DFT (r2SCAN) gives YTiN2 (P3) a mass per unit volume of 5.54 g/cm3, a signed distance to the hull of all other phases (positive above) of 81 meV atom⁻¹, a cohesive energy of 6.47 eV atom⁻¹ and a DOS at E<sub>F</sub> of 0.25 per eV per atom.

DFT (r2SCAN) predicts that perovskite gadolinium scandate has a mass per unit volume of 6.64 g/cm3, a signed distance to the hull of all other phases (positive above) of -6 meV atom⁻¹ and a cohesive energy of 7.11 eV atom⁻¹. In experiments on it, the density is 6.638 g/cm³ (perovskite, from unit-cell volume).

r²SCAN+U+rVV10 gives MnF3 (Pnma) a mass per unit volume of 3.71 g/cm3. Measurements on MnF3 (triclinic, distorted rhombohedral, P-1) find a density of 3.66 g/cm³ (powder, X-ray diffraction).

r²SCAN+rVV10 gives Ni<sub>3</sub>RuSb<sub>3</sub> (Cmcm, orthorhombic) a mass per unit volume of 9.41 g/cm3, a signed distance to the hull of all other phases (positive above) of 120 meV atom⁻¹, a cohesive energy of 4.37 eV atom⁻¹ and a DOS at E<sub>F</sub> of 0.45 per eV per atom.

r²SCAN+rVV10 predicts that MnP<sub>5</sub>Sc<sub>3</sub>Ti (P3m1, trigonal) has a mass per unit volume of 3.56 g/cm3, a signed distance to the hull of all other phases (positive above) of 109 meV atom⁻¹, a cohesive energy of 5.18 eV atom⁻¹ and a DOS at E<sub>F</sub> of 0.16 per eV per atom.

DFT (r2SCAN) gives indium fluoride (R-3c, rhombohedral) a mass per unit volume of 4.83 g/cm3, a signed distance to the hull of all other phases (positive above) of -920 meV atom⁻¹ and a cohesive energy of 4.04 eV atom⁻¹. Experiment gives it a density of 4.39 g/cm³ (hexagonal, 298 K) and a cohesive energy of 4.31 eV per atom (heats of formation).

DFT (r2SCAN) predicts that CaO<sub>3</sub>Zn<sub>2</sub> (Pnma, orthorhombic) has a mass per unit volume of 4.78 g/cm3, a signed distance to the hull of all other phases (positive above) of 119 meV atom⁻¹ and a cohesive energy of 4.30 eV atom⁻¹.

r²SCAN+U gives NiO<sub>6</sub>SiW (P2<sub>1</sub>, monoclinic) a mass per unit volume of 5.92 g/cm3 and a signed distance to the hull of all other phases (positive above) of 48 meV atom⁻¹.

DFT (r2SCAN) gives Mg3TaO5 (Pmma) a mass per unit volume of 5.70 g/cm3, a signed distance to the hull of all other phases (positive above) of 110 meV atom⁻¹ and a cohesive energy of 5.91 eV atom⁻¹.

r²SCAN+rVV10 gives Bi<sub>4</sub>Pd<sub>3</sub>Rh<sub>2</sub> (Cmcm, orthorhombic) a mass per unit volume of 12.29 g/cm3, a signed distance to the hull of all other phases (positive above) of 11 meV atom⁻¹, a cohesive energy of 4.15 eV atom⁻¹ and a DOS at E<sub>F</sub> of 0.50 per eV per atom.

DFT (r2SCAN) gives Ba<sub>2</sub>CuN<sub>3</sub>Zr (Pnma, orthorhombic) a mass per unit volume of 5.26 g/cm3, a signed distance to the hull of all other phases (positive above) of 156 meV atom⁻¹ and a cohesive energy of 4.93 eV atom⁻¹.

r²SCAN+rVV10 gives Br<sub>5</sub>Ga<sub>3</sub> (Cm, monoclinic) a mass per unit volume of 4.06 g/cm3, a signed distance to the hull of all other phases (positive above) of 24 meV atom⁻¹ and a cohesive energy of 2.83 eV atom⁻¹.

r²SCAN+rVV10 predicts that BaBiIn<sub>2</sub>Sb (P2/m, monoclinic) has a mass per unit volume of 6.43 g/cm3 and a cohesive energy of 3.16 eV atom⁻¹.

optB86b-vdW predicts that NaPbTe (P-3m1, trigonal) has a mass per unit volume of 4.90 g/cm3, a signed distance to the hull of all other phases (positive above) of 252 meV atom⁻¹ and a DOS at E<sub>F</sub> of 0.26 per eV per atom.

DFT (r2SCAN) predicts that Al<sub>3</sub>MnTi<sub>12</sub> (P-6m2, hexagonal) has a mass per unit volume of 4.45 g/cm3, a signed distance to the hull of all other phases (positive above) of 29 meV atom⁻¹, a cohesive energy of 4.60 eV atom⁻¹ and a DOS at E<sub>F</sub> of 0.62 per eV per atom.

rev-vdW-DF2 predicts that S<sub>5</sub>Ta<sub>2</sub> (C2/m, monoclinic) has a mass per unit volume of 5.63 g/cm3 and a signed distance to the hull of all other phases (positive above) of 65 meV atom⁻¹.

r²SCAN+U predicts that tetragonal spinel CuO<sub>4</sub>Rh<sub>2</sub> has a mass per unit volume of 7.24 g/cm3, a signed distance to the hull of all other phases (positive above) of 26 meV atom⁻¹ and a DOS at E<sub>F</sub> of 0.23 per eV per atom.

r²SCAN+rVV10 gives AlCdSbSe (Cc, monoclinic) a mass per unit volume of 4.97 g/cm3, a signed distance to the hull of all other phases (positive above) of 38 meV atom⁻¹ and a cohesive energy of 3.12 eV atom⁻¹.

r²SCAN+rVV10 gives SnS(P2S6) (P1) a mass per unit volume of 2.90 g/cm3, a signed distance to the hull of all other phases (positive above) of 5 meV atom⁻¹ and a cohesive energy of 3.54 eV atom⁻¹.

DFT (r2SCAN) gives V3Mn2C4 (P-3m1) a mass per unit volume of 6.09 g/cm3, a signed distance to the hull of all other phases (positive above) of 50 meV atom⁻¹, a cohesive energy of 6.04 eV atom⁻¹ and a DOS at E<sub>F</sub> of 0.47 per eV per atom.

DFT (r2SCAN) predicts that GeSi3O8 (P3221) has a mass per unit volume of 3.07 g/cm3, a signed distance to the hull of all other phases (positive above) of 22 meV atom⁻¹ and a cohesive energy of 6.08 eV atom⁻¹.

DFT (r2SCAN) predicts that Ge<sub>2</sub>Ta<sub>13</sub> (Pnnm, orthorhombic) (treated as non-magnetic) has a mass per unit volume of 15.61 g/cm3, a cohesive energy of 7.55 eV atom⁻¹ and a DOS at E<sub>F</sub> of 0.712 per eV per atom.

r²SCAN+rVV10 predicts that AuCs<sub>8</sub>Ga<sub>3</sub>In<sub>5</sub>Tl<sub>3</sub> (R-3, rhombohedral) has a mass per unit volume of 5.42 g/cm3, a signed distance to the hull of all other phases (positive above) of 21 meV atom⁻¹ and a cohesive energy of 2.24 eV atom⁻¹.

DFT (r2SCAN) predicts that Cu<sub>3</sub>Nb<sub>4</sub> (P6/mmm, hexagonal) has a mass per unit volume of 8.78 g/cm3, a cohesive energy of 5.33 eV atom⁻¹ and a DOS at E<sub>F</sub> of 0.833 per eV per atom.

DFT (r2SCAN) gives ThVO4 (I41/amd) a mass per unit volume of 6.57 g/cm3, a signed distance to the hull of all other phases (positive above) of 48 meV atom⁻¹ and a cohesive energy of 7.03 eV atom⁻¹.

DFT (r2SCAN) gives Co<sub>2</sub>PdS<sub>4</sub> (Imma, orthorhombic) a mass per unit volume of 5.23 g/cm3, a signed distance to the hull of all other phases (positive above) of 66 meV atom⁻¹, a cohesive energy of 4.06 eV atom⁻¹ and a DOS at E<sub>F</sub> of 0.32 per eV per atom.

DFT (r2SCAN) gives Ag<sub>3</sub>Mg<sub>3</sub>Sc<sub>4</sub> (P4mm, tetragonal) a mass per unit volume of 4.59 g/cm3, a signed distance to the hull of all other phases (positive above) of 13 meV atom⁻¹ and a DOS at E<sub>F</sub> of 0.76 per eV per atom.

HSEsol predicts that Na4Li7Cu3SnTe9 (C2221) has a mass per unit volume of 4.55 g/cm3 and a signed distance to the hull of all other phases (positive above) of 49 meV atom⁻¹.

r²SCAN+rVV10 predicts that platinum carbide (P-1, triclinic) has a mass per unit volume of 14.35 g/cm3, a signed distance to the hull of all other phases (positive above) of 66 meV atom⁻¹, a cohesive energy of 6.85 eV atom⁻¹ and a DOS at E<sub>F</sub> of 0.56 per eV per atom.

rev-vdW-DF2 predicts that HgSSb<sub>2</sub> (R3m, rhombohedral) has a mass per unit volume of 6.56 g/cm3 and a signed distance to the hull of all other phases (positive above) of 147 meV atom⁻¹.

DFT (r2SCAN) predicts that Al<sub>2</sub>NbO<sub>5</sub> (Pnnm, orthorhombic) has a mass per unit volume of 3.86 g/cm3, a signed distance to the hull of all other phases (positive above) of 79 meV atom⁻¹ and a cohesive energy of 6.51 eV atom⁻¹.

DFT (r2SCAN) predicts that Al<sub>2</sub>BaO<sub>6</sub>Zr (C2/c, monoclinic) has a mass per unit volume of 4.46 g/cm3 and a signed distance to the hull of all other phases (positive above) of 32 meV atom⁻¹.